DFT results

The (110) surface of RbAu (space group Pm-3m) (14.8 Å film) was studied in vdW-DF-C09, where its ionization potential equals 2.91 eV.
Within GGA-PBE, a (100)-oriented ordered Sn0.5Ge0.5O2 surface (space group Pmn2_1) (6.2 Å film) is found to have an ionization potential of 7.60 eV.
a (11-20)-oriented Al3NPAs surface (space group P3m1) (3.7 Å film) was studied in HSEsol, where its ionization potential equals 6.06 eV.
Within PBE+D3, a (001)-oriented rock-salt KF surface (13.5 Å film) is found to have an ionization potential of 5.89 eV. As measured, KF (Fm-3m) has an ionisation energy of 10.44 eV (photoelectric threshold).
Within PBEsol+D3(BJ), a (11-20)-oriented InGa2AsSb2 surface (space group P3m1) (8.8 Å film) is found to have an ionization potential of 4.76 eV.
a (0001)-oriented beta-Si3N4 surface (4.4 Å film) was studied in HSE06 hybrid DFT, where its ionization potential equals 6.61 eV.
Within DFT-LDA, a sheet of MoW3S8 is found to have an ionization potential of 5.99 eV.
A 2D sheet of beta-GaSe (1 layer) was studied in PBE+D4, where its ionization potential equals 5.92 eV. In the lab, GaSe (phase not stated) shows an ionisation energy of 5.4 eV.